film of MgBr$_{2}$(0001) on MgAl$_{2}$Se$_{4}$(0001), lattice match 2 / r2SCAN+rVV10 / work of separation 0.169 J/m² / shortest distance across 3.67 Å / interface dipole -0.0315 eV
film of SrF$_{2}$(110) on Cu$_{2}$O(110), lattice match 2 / r2SCAN+rVV10 / work of separation 0.886 J/m² / shortest distance across 1.88 Å / interface dipole -1.31 eV